DFT results

Task: estimate the r²SCAN + T-matrix and Boltzmann transport result for a Ni dopant on a Si site in 3C-SiC (-1 charge state with 3 unpaired e⁻, excluding scattering by free carriers) (remark: this method missed its lab check on dopants that give free carriers; the defect's scattering is probably a little low; leaves out scattering by the defect's spin or reorientation; may not be converged in the phonon mesh).
Answer: kL (300 K, defect conc. 1e17 cm⁻³) 504 W/mK, phonon heat conductivity for 1 × 10¹⁸ defects per cubic centimetre at room temperature 491 W/mK, κph (T = 300 K, n_def = 1 × 10¹⁹ cm⁻³) 419 W/mK, lattice thermal conductivity κL (300 K, 1e20 defects/cm³) 258 W/mK and phonon heat conductivity for 1 × 10²¹ defects per cubic centimeter at room temperature 124 W/mK

Task: estimate the PBEsol (partly with r²SCAN force constants) + T-matrix and Boltzmann transport result for B on In's site in bixbyite In2O3 [Ia-3] (C2-symmetric In site, neutral, B relaxed off the site, like an interstitial beside a vacancy, 1e20 defects/cm³) (remark: the same calculation in r2SCAN missed its lab check).
Answer: κph at room temperature for a 20 nm phonon-boundary scattering length 2.88 W/mK, κph at room temperature for a 100 nm phonon-boundary scattering length 4.25 W/mK and κph at room temperature for a 1000 nm phonon-boundary scattering length 6.70 W/mK